| crystal | case | method | remark | A_iso(⁶⁹Ga) [MHz] | dipolar hyperfine coupling T(⁶⁹Ga) (A∥ = A_iso + 2T) [MHz] |
|---|---|---|---|---|---|
| monoclinic gallia | pair made of tin at the gallium position and a vacant gallium site, charge 0, spin 1, on the Ga site with 4 O at a mean 1.84 Å and the Ga site with 4 O at a mean 1.84 Å, about C2h symmetry, nucleus: Ga with 4 O at 1.82 to 1.86 Å, 4.28 Å from the atom with the most spin, mean of 2 alike | DD-PBE0 on HSE06 geometries | the isotropic part lacks core polarization | -2.02 | 0.13 |
| GaN (gallium(III) nitride) | osmium at the gallium position, charge +2, spin 1/2, about Cs symmetry, nucleus: Ga with 4 N at 1.92 to 2.01 Å, 3.19 Å from the atom with the most spin | PBEsol on HSE06 geometries | the isotropic part lacks core polarization | -8.62 | -0.35 |
| GaAs (gallium(III) arsenide) | pair made of nitrogen at the arsenic position and oxygen at the arsenic position, charge 0, spin 1/2, about Cs symmetry, nucleus: Ga with 1 N at 2.07 Å and 2 As at 2.55 Å, with the most spin | HSE | this charge is never the stable one; the isotropic part lacks core polarization | 2378 | 69.9 |